First-principles data

r2SCAN+rVV10 run on bare Si(100), with buckled dimers (p(2×2)), reaction SiCl4 → SiCl3* + Cl* (dissociative adsorption), in-plane supercell area of 1.18 nm² finished: change in the supercell dipole moment along the outward surface normal from the pre-reaction surface to the TS = -0.58 e Å, q_Hirshfeld(reacting Cl) at the TS = -0.10 e, change in the cell's outward dipole (with the products adsorbed, from the surface before the step) = -0.14 e Å